Computed values

the bcc Mo(110) / 3.6 O atoms per nm² / bcc Mo(110) junction, listed from the bottom up, close-packed rows parallel
functional: r2SCAN meta-GGA
remark: an idealized interface
mean net Bader charge on interlayer O: -1.19 e
minimum O-Mo internuclear distance: 2.03 Å

amorphous indium gallium zinc oxide with an atomic ratio of In:Ga:Zn = 5:1:3, H atom (of a hydroxyl; nearest O at 1.015 and 1.51 Å; its O has Zn at 2.06 Å (which has 5 O), In at 2.17 Å (6 O), In at 2.39 Å (5 O)) at interstitial H (charge -1; as a hydroxyl; nearest metals Zn at 2.4 Å, In at 2.6 Å, In at 2.7 Å, In at 2.7 Å and In at 2.8 Å)
functional: HSE06 on r²SCAN geometries
remark: such values missed their lab check, which had only other elements; a learned potential made the glass; it may ionize in a larger cell; metals trap two of the electrons, and in HSE06 such forms are almost never as stable as charge +1
quadrupolar coupling C_Q(²H): 0.156 MHz
EFG asymmetry parameter η: 0.02

β-trisilicon tetranitride, Ag_i defect, lowest formation energy configuration for each q
functional: HSE06 hybrid DFT
remark: the supercell may bias an open shell's anisotropy; not checked against measurements
defect level E(+1/0) − Ev, hydrostatic strain with ΔV/V₀ = -1.5%: 4.513 eV
defect level E(+1/0) − Ev, hydrostatic strain with ΔV/V₀ = +1.5%: 4.471 eV
defect level E(+1/0) − Ev, (001) biaxial strain of -2%: 4.509 eV
defect level E(+1/0) − Ev, (001) biaxial strain of +2%: 4.454 eV
ε(+1/0) − E_VBM for the lowest-energy orientation under [100] uniaxial stress at -1% strain: 4.489 eV
ε(+1/0) − E_VBM for the lowest-energy orientation under [100] uniaxial stress at +1% strain: 4.481 eV

gas-phase dissociation Si(OMe)2(OiPr) → Si(OMe)2 + OiPr
functional: PBE0-D3(BJ)//ωB97X-D3(BJ)
remark: not checked against measurements
bond dissociation energy D_0: 2.86 eV

SiO2 (amorphous, 4.1 surface OH per nm²), surface Si atom (bonded to 3 O, and to F of the adsorbate; 1.2 Å below the adsorbate-free surface's top heavy atom) beside reacted BF3 (split into BF2 (on O) and F (on Si)), surface concentration Γ = 0.69 nm⁻²
functional: r²SCAN+rVV10
remark: one small patch, and a learned potential made the glass; the surface is metastable, as it has a lower form; other products may be lower
min. Si-O bond distance: 1.58 Å
longest Si-O bond distance: 1.63 Å
Si–F(ads) bond length: 1.59 Å

gas-phase reaction VF → V + F
functional: a collision-limit estimate on ωB97M(2)//PBE0-D3(BJ)
remark: not checked against measurements; a ground state's spin is unsure
log10 of the upper-bound first-order rate constant (s⁻¹) in the high-pressure limit at 200 °C: -44.4
log10 of the upper-bound first-order rate constant (s⁻¹) in the high-pressure limit at 300 °C: -34.0
log10 of the upper-bound first-order rate constant (s⁻¹) in the high-pressure limit at 400 °C: -26.6

bare (0001) face of cobalt, reaction MoCl5 → MoCl5* (between the inhibitors) at a full inhibitor layer of acetic acid (bound by AcOH → C2H3O2* + ½ H2; 6.8 per nm²), less one molecule per cell,, 1.47 nm² surface unit cell
functional: rev-vdW-DF2//r²SCAN+rVV10
remark: not checked against measurements; the inhibitors move aside, over an unknown barrier; the top may be a constrained point on the way into the layer
transition-state level, with the zero of energy at the separated reactants: -1.27 eV

α-aluminum(III) oxide, (H_i + Ge_Al) complex, charge +1, spin 1/2, about C1 symmetry, nucleus: O with 3 Al at 1.85 to 1.96 Å and 1 Ge at 2.14 Å, 2.14 Å from the atom with the most spin
functional: DD-PBE0 on HSE06 geometries
remark: this charge is never the stable one
¹⁷O Fermi contact term: -71.6 MHz
¹⁷O dipolar hyperfine coupling T (A∥ = a_iso + 2T): -14.1 MHz
quadrupolar coupling constant χ of oxygen-17: 2.35 MHz
net unpaired spin inside the atomic Voronoi polyhedron: 0.084 electrons